{"formula": "Al7As5Sb2", "sg": "R3m", "case": "external pressure of 6 GPa", "xc": "HSE06", "computed direct band gap [eV]": 1.632}
{"formula": "AlLa2Y", "sg": "P4mm", "xc": "LDA", "remark": "doubtful: it relaxed to a cell whose proportions differ from the given one's by over 8%", "cell volume per atom [Å^3/atom]": 27.6}
{"formula": "WLuN3", "sg": "R3c", "xc": "SCAN", "remark": "doubtful: it includes the strain energy of another functional's geometry", "enthalpy of formation [eV per atom]": -1.09}
{"formula": "Ni3Hf5", "sg": "P4/mmm", "xc": "WC", "remark": "doubtful: it includes the strain energy of another functional's geometry", "enthalpy of formation [eV per atom]": -0.34}
{"formula": "Al4PdNiRu4", "sg": "Amm2", "case": "uniaxially strained by -0.5% along [001]", "xc": "LDA", "DOS within ~0.2 eV of EF [states/eV per atom]": 1.090}
{"formula": "PtNi3", "sg": "R-3m", "xc": "r2SCAN", "cell volume per atom [Å^3/atom]": 11.9}
{"formula": "HfGeN2O", "sg": "I4mm", "xc": "SCAN+rVV10", "cell volume per atom [Å^3/atom]": 15.0}
{"formula": "GeSi10C", "sg": "P3m1", "case": "+1.5% biaxial strain in the (11-20) plane, other dimensions held", "xc": "PBEsol", "strain energy per atom [meV atom⁻¹]": 5.953, "mean biaxial stress (tension positive) [GPa]": 3.374}